Calculated properties

## scandium tin oxide Sc₂SnO₅ (Pbcn)
r2SCAN+rVV10 results
net moment: 0.0 μB per atom

## cesium cerium fluoride Cs₂CeF₆ (Cmcm)
r2SCAN+rVV10 results
net moment: 0.0 μB per atom

## CSb₃ (P321)
r2SCAN+rVV10 results
net moment: 0.0 μB per atom

## intermetallic Ta₃W (Pm3̄n)
r2SCAN meta-GGA results
net moment: 0.0 μB per atom

## iron orthotitanate (C2/m)
r2SCAN+U results
net moment: 1.1 μB per atom
experiment: Fe2TiO4 (spinel, Fd-3m): saturation moment per atom = 0.0514 μB

## RbTlFeCrVO₅(PO₄) (C2/m)
r2SCAN+U results
remark: the magnetic order is undecided
net moment: 0.1 μB per atom

## GeB₂Se₅ (C2/c)
r2SCAN+rVV10 results
net moment: 0.0 μB per atom

## orthorhombic calcium manganite
SCAN results
net moment: 0.0 μB per atom

## strontium cobalt bismuth nitride Sr₈CoBi₃N₃ (P4/mmm)
r2SCAN+rVV10 results
remark: the magnetic order is undecided
net moment: 0.2 μB per atom

## Cu3MgO4 (Pmm2)
r2SCAN+U results
net moment: 0.0 μB per atom

## Th₂WSiN₆ (R3̄)
r2SCAN meta-GGA results
net moment: 0.0 μB per atom

## nickel indium oxide Ni₂In₂O₅ (P2/c)
r2SCAN+U results
net moment: 0.0 μB per atom

## mercury thorium molybdenum selenide HgThMoSe₆ (P4̄)
r2SCAN+rVV10 results
net moment: 0.0 μB per atom

## cadmium tin antimonide CdSnSb₂ (P4̄m2)
r2SCAN+rVV10 results
net moment: 0.0 μB per atom

## lanthanum gold silicide La₃Au₅Si₂ (Pm)
r2SCAN meta-GGA results
net moment: 0.0 μB per atom

## intermetallic FeNi₂Bi (Fm3̄m)
r2SCAN+rVV10 results
net moment: 0.9 μB per atom

## cobalt nickel boride Co₃Ni₄B₃ (P6₃mc)
r2SCAN meta-GGA results
net moment: 0.4 μB per atom

## barium bismuth tin oxide Ba₃BiSnO₄ (C2/m)
r2SCAN meta-GGA results
net moment: 0.0 μB per atom

## CoScVS4 (P4122)
r2SCAN+rVV10 results
net moment: 0.1 μB per atom

## Mn₂CrSbS₆ (C2/m)
r2SCAN+rVV10 results
remark: the magnetic order is undecided
net moment: 0.5 μB per atom

## calcium magnesium oxide Ca₂MgO₃ (Pmn2₁)
r2SCAN meta-GGA results
net moment: 0.0 μB per atom

## Zn₂SiO₃Se (Pbcm)
r2SCAN+rVV10 results
net moment: 0.0 μB per atom

## Nb₂B₃S (P3̄m1)
r2SCAN meta-GGA results
net moment: 0.0 μB per atom

## SrGa2 (P6/mmm)
r2SCAN meta-GGA results
net moment: 0.0 μB per atom